First-principles data

We ran r²SCAN+SOC on Hf5TiN6 (P-6m2) and found that its mean density of states in a window of roughly ±0.4 eV centred on EF is 0.242 states/eV per atom.

When As substituting for Ni in B20 NiSi (P213) (1 in 16) is calculated with r²SCAN, the mean density of states in a window of roughly ±0.4 eV centred on EF is 0.301 states/eV per atom.

When neutral Pd on the Fe site in TiFePd4 (Cmmm) (36-site supercell) is calculated with r²SCAN (remark: doubtful), the mean density of states in a window of roughly ±0.4 eV centred on EF is 0.604 states/eV per atom, the spin polarization near EF is -36.40 %, the net spin magnetic moment per cell is 15.51 Bohr magnetons and the maximum local spin moment is 3.189 Bohr magnetons.

We ran HSE06 on a Cd dopant on an In site (next to 4 Ga and 8 In) in In6GaBi (P4/mmm) (site fraction 1/24) and found that its mean density of states in a window of roughly ±0.4 eV centred on EF is 0.386 states/eV per atom.

When Ta5Ti3C8 (C2/m) is calculated with HSE06, the mean density of states in a window of roughly ±0.4 eV centred on EF is 0.242 states/eV per atom.

We ran PBEsol+SOC on KLi6IrO6 (R-3m) and found that its mean density of states in a window of roughly ±0.4 eV centred on EF is 0.314 states/eV per atom, its maximum local spin moment is 0.423 Bohr magnetons and its largest single-atom μ_orb (magnitude) is 0.160 Bohr magnetons.

When neutral Ta on the Zn site in TaIrRhZn (I-4m2) (32-site supercell) is calculated with HSE06, the mean density of states in a window of roughly ±0.4 eV centred on EF is 0.310 states/eV per atom.

We ran r²SCAN on a Rh dopant on a Ni site in Cu3Au-type PtNi3 (site fraction 1/24) and found that its mean density of states in a window of roughly ±0.4 eV centred on EF is 1.121 states/eV per atom, its spin polarization near EF is -69.55 %, its net spin magnetic moment per cell is 22.95 Bohr magnetons and its maximum local spin moment is 0.914 Bohr magnetons.

When Lu substituting for Sc in BaScAu (P4/nmm) (1 in 8) is calculated with HSE12s, the mean density of states in a window of roughly ±0.4 eV centred on EF is 1.144 states/eV per atom.

When ordered Pd2NiSi2.5Ge1.5 (Cm) is calculated with HSE12s, the mean density of states in a window of roughly ±0.4 eV centred on EF is 0.262 states/eV per atom.

We ran v2-sregTM on PtPd3Se8 (C2/m) and found that its mean density of states in a window of roughly ±0.4 eV centred on EF is 0.357 states/eV per atom.

When a neutral missing O atom (next to 2 Ir and 1 Ru) in RuIrO4 (Cmmm) (24-site supercell) is calculated with r²SCAN, the mean density of states in a window of roughly ±0.4 eV centred on EF is 0.502 states/eV per atom.

When a neutral missing Ca atom (next to 2 Au and 14 Zn) in Ca3Au2Zn9 (C2/m) (28-site supercell) is calculated with r²SCAN, the mean density of states in a window of roughly ±0.4 eV centred on EF is 0.372 states/eV per atom.

We ran r²SCAN+SOC on a neutral Pd self-interstitial in LaPd8Cu4 (C2/m) (26-site supercell) and found that its mean density of states in a window of roughly ±0.4 eV centred on EF is 0.599 states/eV per atom.

We ran r²SCAN on NbNiAl2 (P4/mmm) and found that its mean density of states in a window of roughly ±0.4 eV centred on EF is 0.389 states/eV per atom.

When a P dopant on a N site (site 3 of 8) in ordered TaW0.5Mo2.5N4 (P3m1) (with 12.5% phosphorus) is calculated with r²SCAN+SOC, the mean density of states in a window of roughly ±0.4 eV centred on EF is 0.392 states/eV per atom.

When TiFeNiAl (F-43m) is calculated with r²SCAN+rVV10, the mean density of states in a window of roughly ±0.4 eV centred on EF is 0.431 states/eV per atom, the spin polarization near EF is 57.05 % and the maximum local spin moment is 1.149 Bohr magnetons.

We ran r²SCAN+rVV10+SOC on ordered Hf2Ge0.5Si0.5 (P4/mcc) (remark: doubtful) and found that its mean density of states in a window of roughly ±0.4 eV centred on EF is 0.368 states/eV per atom.

We ran r²SCAN on a Co dopant on a Ni site in MoPt3Ni3 (P6_3/m) (site fraction 1/12) and found that its mean density of states in a window of roughly ±0.4 eV centred on EF is 0.914 states/eV per atom, its spin polarization near EF is -3.24 %, its net spin magnetic moment per cell is 1.728 Bohr magnetons and its maximum local spin moment is 1.862 Bohr magnetons.

We ran PBEsol on WMn2 (P6_3/mmc) and found that its mean density of states in a window of roughly ±0.4 eV centred on EF is 1.253 states/eV per atom, its polycrystalline shear modulus in the Voigt-Reuss-Hill approximation is 135.2 GPa, its aggregate Young's modulus Y (VRH) is 356.6 GPa, its C11 is 516.0 GPa, its C12 is 241.5 GPa and its C13 is 229.0 GPa.

When neutral Pt on the Y site in CaYPt2 (P4/mmm) (32-site supercell) is calculated with PBEsol, the mean density of states in a window of roughly ±0.4 eV centred on EF is 0.393 states/eV per atom.

When AsP (R-3m) is calculated with LDA, the mean density of states in a window of roughly ±0.4 eV centred on EF is 0.179 states/eV per atom.

When a neutral Pt interstitial in BaPtBiO6 (P312) (27-atom cell) is calculated with optB86b-vdW, the mean density of states in a window of roughly ±0.4 eV centred on EF is 0.297 states/eV per atom.

We ran vdW-DF on Zr substituting for Ca in Ca2Mg3Ir (P63/mmc) (1 in 12) and found that its mean density of states in a window of roughly ±0.4 eV centred on EF is 0.608 states/eV per atom.

When a neutral missing Se atom (next to 3 Ag, 2 As and 1 Sn) in Ag2SnAsSe4 (P1) (32-site supercell) is calculated with PBEsol, the mean density of states in a window of roughly ±0.4 eV centred on EF is 0.282 states/eV per atom.

We ran r²SCAN+SOC on a Zn dopant on a Sn site in Sc4Au3Sn (R-3m) (site fraction 1/4) and found that its mean density of states in a window of roughly ±0.4 eV centred on EF is 0.695 states/eV per atom.

We ran r²SCAN on a neutral missing O atom (site 1 of 4) in Ba2Ta5O9 (P4/mmm) (32-site supercell) and found that its mean density of states in a window of roughly ±0.4 eV centred on EF is 0.186 states/eV per atom.

We ran mBEEF on a neutral missing N atom (site 1 of 3) in Nb5WC3N3 (P3m1) (48-site supercell) and found that its mean density of states in a window of roughly ±0.4 eV centred on EF is 0.357 states/eV per atom.

We ran r²SCAN+SOC on a Sn dopant on a Ge site in CaLaPd4Ge2 (P-6m2) (site fraction 1/8) and found that its mean density of states in a window of roughly ±0.4 eV centred on EF is 0.538 states/eV per atom.

We ran SCAN+rVV10 on a Ge dopant on a Si site in Ir3NiSi2 (P-4m2) (site fraction 1/8) and found that its mean density of states in a window of roughly ±0.4 eV centred on EF is 0.599 states/eV per atom.

When Sb substituting for Sn (site 1 of 2) in SnGe (P-4m2) (1 in 16) is calculated with MS-PBEl, the mean density of states in a window of roughly ±0.4 eV centred on EF is 0.155 states/eV per atom.

When Cu3Si (C2/m) is calculated with r²SCAN, the mean density of states in a window of roughly ±0.4 eV centred on EF is 0.288 states/eV per atom.